WC gives WCrB$_2$ in Amm2 a N(E) within ~0.2 eV of E$_F$ of 0.571 states/eV per atom and a ⟨v$_F$⟩ of 4.170 10⁵ m/s. DFT (LDA) predicts that TiVGe in P4/nmm has a N(E) within ~0.2 eV of E$_F$ of 0.561 states/eV per atom. hybrid DFT (HSE06) predicts that ScNi$_4$Cd in F-43m has a N(E) within ~0.2 eV of E$_F$ of 0.412 states/eV per atom. WC gives Sc$_6$TaSbO$_2$ in Fm-3m (same cell size and shape as Sc$_6$TaNbO$_2$) a N(E) within ~0.2 eV of E$_F$ of 1.204 states/eV per atom.